DFT results

* atomic O on the stepped Ru(10-15) surface, 1.0 O atoms/nm², most stable site: rev-vdW-DF2 z(O) − z(top atoms of clean surface) 1.29 Å, distance between O and the closest Ru atom 1.89 Å, net charge on oxygen (Bader partitioning) -0.80 e
* pristine W(110), (dimethylamino)dimethyl(octyl)silane adsorbed, 1.48 nm² cell: r²SCAN+rVV10 (remark: crowded by its periodic images) molecular E_ads, negative for exothermic adsorption -2.25 eV
* transition state of the gas-phase ligand exchange Mo(CH2CHCH2)Cp(CO)2 + Zn(C2H5)2 → Mo(C2H5)Cp(CO)2 + Zn(CH2CHCH2)(C2H5), singlet path, step 1 of 2: ωB97X-D3(BJ) magnitude of the imaginary vibrational frequency 104 cm-1, sum of Hirshfeld atomic charges Σq over the fragment from reactant 1 0.11 e
* NH₂_Se defect in free-standing single-layer 2H-WSe₂: DFT-HSE06 (remark: a charge is only barely stable; such values missed their lab check) E(0/-) - E_VBM 2.05 eV, E_CBM - E(0/-) 0.02 eV, vacuum-aligned ε(0/-1) -3.42 eV
* amorphous mixed oxide of indium, gallium and zinc in the atomic proportions 1:2:1, O atom (bonded to 2 In and 2 Ga; 3.20 Å from the defect) at an O vacancy holding one H (charge -1; as H on metal; the missing O was bonded to 1 In, 1 Ga and 1 Zn; nearest metals In at 2.0 Å, Zn at 2.1 Å, Ga at 2.6 Å, Ga at 3.2 Å and Zn at 3.5 Å): DFT-r2SCAN (remark: such values missed their lab check; a learned potential made the glass; metals trap two of the electrons, and in HSE06 such forms are almost never as stable as charge +1; includes a lasting rearrangement of the glass) NQCC C_Q for ¹⁷O 2.80 MHz, asymmetry parameter η of the electric field gradient tensor 0.55
* the gas-phase reaction Sr(NMe2)2 → SrH(NMe2) + MeN=CH2: r²SCAN-D4//PBE0-D3(BJ) (remark: not checked against measurements) reaction enthalpy at 298 K 168.5 kJ/mol
* formation of the RhCl₃⁺/Cl⁻ ion pair in electron collisions with free RhCl₄ molecules: ωB97M-V//ωB97X-D3(BJ) (remark: not checked against measurements; a ground state's spin is unsure) thermochemical threshold E_th(0 K) 8.49 eV
* Gd,Ta-codoped polar orthorhombic HfO₂ (Pca2₁) with 3.12% Gd and 3.12% Ta on the cation sites, stress-free, one quasi-random Hf30GdTaO64 cell, uniform polarization reversal with oxygen crossing the cation planes, through Pbcm: r²SCAN+rVV10 (remark: not checked against measurements) polarization switching barrier 163.0 meV per formula unit, E_reversed − E_initial (dopants fixed in place) 0.3 meV per formula unit, ferroelectric polarization P_s along c, half of the total reversal 2P_s 67.9 μC/cm²
* gas-phase dissociative electron attachment e⁻ + SeHMe → SeMe + H⁻: r²SCAN-D4//ωB97X-D3(BJ) (remark: not checked against measurements) thermochemical threshold E_th(0 K) 2.44 eV
* dimer-reconstructed Si(100)-(2×1) surface with each dimer atom capped by one H, etch step H2O2(g) → H2O (near the surface, with no covalent bond to it) + O (on the site's own Si and its neighbour Si), with the surface's Si-Si (the named bond) parted (the first reaction of H2O2 near the Si-Si dimer bond of (*O)(*Si)(*SiH)SiH; O inserted in one of its back bonds), 1.18 nm² cell: rev-vdW-DF2//r²SCAN+rVV10 (remark: r2SCAN+rVV10 missed its lab check on barriers; another bond may react more easily) energy barrier from the adsorbed state 0.37 eV, saddle-point energy relative to the separated reactants 0.07 eV, backward reaction barrier 5.54 eV, overall energy barrier (largest energy rise from any state to any later state) 0.37 eV
* a-GaZnO (Ga:Zn = 1:5), Zn atom (bonded to 4 O; 3.57 Å from the defect) at interstitial H (charge -1; as H on metal; nearest metals Zn at 1.7 Å, Zn at 2.0 Å, Zn at 2.2 Å, Zn at 3.0 Å and Ga at 3.2 Å): HSE06 on r²SCAN geometries (remark: such values missed their lab check; a learned potential made the glass; usually not the lowest form at this charge; the sign means little, as η is near 1) C_Q (e²qQ/h) of ⁶⁷Zn -14.1 MHz
* the gas-phase dissociative ionization e⁻ + CCl3Br → CCl3 + Br⁺ + 2 e⁻: CCSD(T)//ωB97X-D3(BJ) thermochemical threshold E_th(0 K) 13.93 eV
* gas-phase reaction PH2(vinyl) → PH3 + C2H2: CCSD(T)//PBE0-D3(BJ) (remark: not checked against measurements) reaction enthalpy at 298 K 144.1 kJ/mol
* 4H-PbHfO₃, stress-free, space group Cc: r²SCAN+rVV10 (remark: not checked against measurements; the 4H hexagonal cell's phonons weren't tested) mean bond distance around Pb 2.410 Å, effective coordination number of Pb 3.8, mean bond distance around Hf 2.069 Å, effective coordination number of Hf 5.6
* amorphous InGaZnO4 (cooled at 270 K/ps), O atom (bonded to 2 In and 1 Ga; 2.68 Å from the defect) at interstitial H (charge -1; as a hydroxyl; nearest metals Ga at 2.5 Å, In at 2.7 Å, Zn at 3.0 Å, In at 3.4 Å and In at 3.5 Å): DFT-r2SCAN (remark: such values missed their lab check; a learned potential made the glass; it may ionize in a larger cell; metals trap two of the electrons, and in HSE06 such forms are almost never as stable as charge +1) NQCC C_Q for ¹⁷O 5.07 MHz, asymmetry parameter η of the electric field gradient tensor 0.30
* isolated Cr⁰–Pb⁰ atom pair, lowest electronic state found: scalar-relativistic r²SCAN ε_HOMO(R = 2.2 Å) -4.15 eV, ε_HOMO(R = 2.4 Å) -4.14 eV